When the perfect 60° dislocation in BP in F-43m (Burgers vector 1/2⟨110⟩, line along ⟨110⟩, glide plane (111), core structure: glide set, with a 5/7 ring and a single period, dipole array with cores 16 Å apart) is calculated with dielectric-dependent r²SCAN hybrid on r²SCAN geometries (remark: the same calculation in HSE06 missed its lab check; the cell has little or no gap, so it may not be converged; an electronic state is unsure), the energy of the highest occupied state above the bulk valence band maximum, taken over both cores, for a bulk band gap of 2.0 eV is 0.84 eV and the LUMO energy above the bulk valence-band edge, both cores considered, with a bulk bandgap of 2.0 eV is 1.04 eV.